| Compound | Method | Remark | Energy of reaction with all species adsorbed separately [eV] |
|---|---|---|---|
| decomposition of surface-bound CH2CCH to surface-bound CHCCH and hydrogen adatom on Ru(10-11) | RPBE//rev-vdW-DF2 | not checked against measurements | -0.36 |
| Mo(PF)F2(ads) → MoF2(ads) + PF(ads) on Mo(110) | optB88-vdW//rev-vdW-DF2 | this method puts whole depositions too far uphill | -0.45 |